{"formula": "La2NiRh", "sg": "Amm2", "case": "(001) surface, no spin", "xc": "DFT (r2SCAN)", "surface energy [J/m2]": 0.7}
{"formula": "Heusler Ru2TaGa", "sg": "Fm-3m", "xc": "DFT (r2SCAN)", "net magnetic moment μ [μB/atom]": 0.0}